Calculations on the gas-phase reaction TiH(NMe2)3 → Ti(NMe2)2 + HNMe2 with ωB97M-V//PBE0-D3(BJ) (remark: not checked against measurements; unsure, as CCSD(T) disagrees) yield an enthalpy change of the reaction at 298 K of 235.9 kJ mol⁻¹, a reaction Gibbs free energy at 298 K and 1 bar of 180 kJ mol⁻¹, a reaction Gibbs free energy at 500 K and 1 bar of 142 kJ mol⁻¹ and a reaction Gibbs free energy at 700 K and 1 bar of 106 kJ mol⁻¹. Calculations on the gas-phase reaction Al(iPr-amd)I2 → Al(CH3CH(CH3)NC(CH3)NCHCH3)I2 + CH3 (iPr-amd: N,N'-diisopropylacetamidinate) with ωB97M-V//PBE0-D3(BJ) (remark: not checked against measurements) yield a molar reaction enthalpy at 298 K of 331.9 kJ mol⁻¹. Calculations on the insertion channel of the gas-phase SiF₂ + AlH(CH₃)₂ reaction leading to Al(SiHF₂)(CH₃)₂ with PBE0-D3(BJ)//ωB97X-D3(BJ) yield a ΔH of reaction at 298 K of -135.2 kJ mol⁻¹. Calculations on the gas-phase reaction MoO2I2 → MoOI2 + O with CCSD(T)//PBE0-D3(BJ) (remark: not checked against measurements) yield a molar reaction enthalpy at 298 K of 585.9 kJ mol⁻¹. Calculations on the gas-phase reaction Ru(chd)(CO)2 + SiH3OH → RuH(OSiH3)(chd)(CO)2 (second reactant: a molecular model of a lone silanol, in its smallest model; surface modeled: silica; chd: 1,3-cyclohexadiene) with ωB97M-V//ωB97X-D3(BJ) (remark: not checked against measurements; the path may end in a higher isomer of the product) yield a ΔH of reaction at 298 K of -20.5 kJ mol⁻¹, a Gibbs free energy of reaction at 100 °C and 1 bar of 47.2 kJ mol⁻¹, a Gibbs free energy of reaction at 200 °C and 1 bar of 65.7 kJ mol⁻¹, a Gibbs free energy of reaction at 300 °C and 1 bar of 84.1 kJ mol⁻¹ and a Gibbs free energy of reaction at 400 °C and 1 bar of 102.4 kJ mol⁻¹. With ωB97M-V//PBE0-D3(BJ), we obtain for the gas-phase reaction ZnMe(NMe2) → ZnHMe + MeN=CH2 (remark: not checked against measurements) an enthalpy change of the reaction at 298 K of 99.0 kJ mol⁻¹, a reaction Gibbs free energy at 298 K and 1 bar of 57 kJ mol⁻¹, a reaction Gibbs free energy at 500 K and 1 bar of 26 kJ mol⁻¹ and a reaction Gibbs free energy at 700 K and 1 bar of -5 kJ mol⁻¹. Calculations on the gas-phase reaction Pd(dmap)2 + H2O → Pd(OH)(dmap) + Hdmap (dmap: 1-dimethylamino-2-propoxo) with CCSD(T)//PBE0-D3(BJ) (remark: not checked against measurements) yield an enthalpy change of the reaction at 298 K of 192.4 kJ mol⁻¹. With r2SCAN-D4//PBE0-D3(BJ), we obtain for the gas-phase reaction Hf(NHtBu)(NMe2)3 → Hf(NH2)(NMe2)3 + Me2C=CH2 (remark: not checked against measurements) an enthalpy change of the reaction at 298 K of 67.7 kJ mol⁻¹. With PBE0-D3(BJ), we obtain for the gas-phase reaction Al(C2H5)2(MeCp) → AlH(C2H5)(MeCp) + C2H4 (remark: the same calculation in ωB97M-V missed its lab check) a molar reaction enthalpy at 298 K of 125.3 kJ mol⁻¹ and a reaction entropy ΔS at T = 298 K and p = 1 bar of 151 J/(mol K). With r2SCAN-D4//PBE0-D3(BJ), we obtain for the gas-phase reaction CF3CHCHC(CF3)O → CF2CHCHC(CF3)O + F (remark: not checked against measurements) a molar reaction enthalpy at 298 K of 409.6 kJ mol⁻¹. Calculations on the gas-phase reaction Rh(tfac)3 + H2 → RhH(tfac)2 + Htfac (tfac: trifluoroacetylacetonato) with r2SCAN-D4//PBE0-D3(BJ) (remark: not checked against measurements) yield an enthalpy change of the reaction at 298 K of 88.5 kJ mol⁻¹. Calculations on the gas-phase protolysis Ir(MeCp)(chd) + HCOOH → Ir(HCOO)(chd) + MeCpH (MeCpH: 1-methylcyclopentadiene, chd: 1,3-cyclohexadiene) with ωB97M-V//ωB97X-D3(BJ) (remark: this method missed its lab check on transition metals' reaction enthalpies) yield a ΔH of reaction at 298 K of 122.5 kJ mol⁻¹, a Gibbs free energy of reaction at 100 °C and 1 bar of 115.2 kJ mol⁻¹, a Gibbs free energy of reaction at 200 °C and 1 bar of 113.3 kJ mol⁻¹, a Gibbs free energy of reaction at 300 °C and 1 bar of 111.4 kJ mol⁻¹ and a Gibbs free energy of reaction at 400 °C and 1 bar of 109.5 kJ mol⁻¹. With ωB97M-V//PBE0-D3(BJ), we obtain for the gas-phase reaction AlCl3 + H2S → AlCl2(SH) + HCl (remark: not checked against measurements) an enthalpy change of the reaction at 298 K of 41.6 kJ mol⁻¹, a reaction Gibbs free energy at 298 K and 1 bar of 40 kJ mol⁻¹, a reaction Gibbs free energy at 500 K and 1 bar of 38 kJ mol⁻¹ and a reaction Gibbs free energy at 700 K and 1 bar of 36 kJ mol⁻¹. With PW6B95-D3(BJ)//ωB97X-D3(BJ), we obtain for the oxidative addition reaction RhCl(CO) + CH₄ → RhH(CH₃)Cl(CO) in the gas phase (remark: the same calculation in ωB97M-V missed its lab check on transition metals' reaction enthalpies) a ΔH of reaction at 298 K of -43.1 kJ mol⁻¹. With ωB97M-V//PBE0-D3(BJ), we obtain for the gas-phase reaction ScCp2Cl → ScCpCl + Cp (remark: not checked against measurements; unsure, as CCSD(T) disagrees) a molar reaction enthalpy at 298 K of 403.1 kJ mol⁻¹. Calculations on the gas-phase reaction AlH(CH3)Cl → AlCl + CH4 with r2SCAN-D4//PBE0-D3(BJ) (remark: not checked against measurements) yield a molar reaction enthalpy at 298 K of 76.8 kJ mol⁻¹. Calculations on the gas-phase reaction ZnHEt → ZnH2 + C2H4 with r2SCAN-D4//PBE0-D3(BJ) (remark: not checked against measurements) yield an enthalpy change of the reaction at 298 K of 110.0 kJ mol⁻¹. With r2SCAN-D4//ωB97X-D3(BJ), we obtain for the gas-phase conversion of NbBr₅ to Nb(SiH₃)Br₄ via silylation by Si₂H₆ with release of SiH₃Br (remark: not checked against measurements) a ΔH of reaction at 298 K of 19.7 kJ mol⁻¹. Calculations on the gas-phase reaction GaCl2(NHEt) → GaHCl2 + HN=CHMe with CCSD(T)//PBE0-D3(BJ) (remark: not checked against measurements) yield an enthalpy change of the reaction at 298 K of 127.6 kJ mol⁻¹. With CCSD(T)//PBE0-D3(BJ), we obtain for the gas-phase reaction Mo(OMe)5 → MoH(OMe)4 + HCHO (remark: not checked against measurements) an enthalpy change of the reaction at 298 K of 191.9 kJ mol⁻¹. Calculations on the gas-phase reaction TiCp2Me2 + H2O → TiCpMe2(OH) + CpH with ωB97M(2)//PBE0-D3(BJ) (remark: not checked against measurements) yield an enthalpy change of the reaction at 298 K of 27.3 kJ mol⁻¹. Calculations on the gas-phase reaction Ta(vinyl)Cl4 → TaHCl4 + C2H2 with PBE0-D3(BJ) (remark: not checked against measurements) yield an enthalpy change of the reaction at 298 K of 191.5 kJ mol⁻¹ and a reaction entropy ΔS_r (298 K, 1 bar) of 135 J/(mol K). Calculations on Al(CH₃)₂Cl + HCOOH → Al(HCOO)(CH₃)Cl + CH₄ (gas-phase protonolysis) with CCSD(T)//ωB97X-D3(BJ) yield a ΔH of reaction at 298 K of -206.9 kJ mol⁻¹. With r2SCAN-D4//PBE0-D3(BJ), we obtain for the gas-phase reaction Zn(C2H5)Br → ZnBr + C2H5 (remark: not checked against measurements) a molar reaction enthalpy at 298 K of 261.4 kJ mol⁻¹.